DFT results

Within DFT (r2SCAN), interstitial H near the Si(001)/HfSiO<sub>4</sub> interface (3.7 Å into the Si from interface 1, the upper (001) face of Si against HfSiO4, bonded to 2 Si at charge +1, bonded to 1 Si at charge -1) (remark: one site in one model; one charge is only metastable; its depth differs with its charge; the same calculation in HSE06 missed its lab check) is found to have a trap energy E<sub>T</sub> − E<sub>V</sub> for the 0/-1 transition, referenced to the Si valence band of -0.14 eV.